DFT results

ωB97M-V/SMD//B3LYP-D4 run on first transition state (TS1) for aqueous Si-O scission in the SiO2 model cluster Si(OSiH3)(OH)2-OH by HF in the presence of H3O⁺, 3 further explicit waters, etchant at 1 mol/L, its parts already together, associative path; at this point: Si-F forms and 3 H transfers finished: Wiberg bond order (WBO) of the silicon–oxygen bond to the leaving group = 0.61, IAO-derived charge of the silicon center = 1.92 e, intrinsic atomic orbital (IAO) charge of the departing oxygen = -0.85 e, Wiberg bond index of the forming Si–F bond = 0.20
rev-vdW-DF2 run on elementary step CH3N* → CH3* + N* at the Al/Rh-terminated (110) surface of RhAl (remark: this method missed its lab check) finished: barrier height from the adsorbed reactant to the transition state = 1.95 eV
r²SCAN+rVV10 run on amorphous Al2O3 with 7.2 OH per nm², methylsilane adsorbed, 1.11 nm² cell (remark: includes a surface proton's move; one patch of a glass that a learned potential made; the slab has a lower form) finished: shortest Si–O distance between the molecule and the surface (Si in the molecule, O in the surface) = 2.99 Å, Bader charge of the adsorbate = 0.00 e
HSE06 on r²SCAN+rVV10 geometries run on ZrO2:Er (Pca2₁, 6.25% cation-site substitution, 1.56% of O sites vacant for charge balance), (111) film, 0% biaxial strain, one Zr30Er2O63 SQS (remark: not checked against measurements; 4f levels left out) finished: calculated energy band gap (counting any defect levels) = 4.83 eV
RPBE//rev-vdW-DF2 run on the reaction CH3N(C)CH2CH2N(CH2)CH3* → CH3N(C)CH2CH2N(CH)CH3* + H* on Al/Ni-terminated NiAl(110) finished: barrier height from the adsorbed reactant to the transition state = 0.90 eV
r²SCAN + spin-orbit coupling run on fluorite-type PtGa2 [Fm-3m] (remark: not checked against measurements) finished: spin-summed Fermi surface area = 36.2 Å⁻², average Fermi velocity = 11.3 ×10⁵ m/s, N(EF) = 0.359 states/(eV atom)
r²SCAN+rVV10 run on bare Cu(111), reaction [C6H4N3]* + Ru(tmm)(CO)3 → [C6H4N3]Ru(tmm)(CO)2* + CO (Ru(tmm)(CO)3 = tricarbonyl(trimethylenemethane)ruthenium) at a full inhibitor layer of benzotriazole (bound by benzotriazole → C6H4N3* + ½ H2; 4.7 per nm²), less one molecule per cell,, 1.48 nm² cell finished: QTAIM charge of the reacting N atom at the transition state = -0.72 e, QTAIM charge of the reacting Ru atom at the transition state = 0.95 e, QTAIM charge of the reacting C atom at the transition state = 0.97 e
HISS run on interstitial molecular O2 in amorphous In-Ga-Zn-O with In:Ga:Zn of 3:1:2, site bordering a void, geometry at charge 0: spin-triplet O2, both O atoms without metal bonds (remark: a learned potential made the glass; not checked against measurements, and a related check on crystals missed; one site in one model) finished: effective correlation energy U_eff = 0.54 eV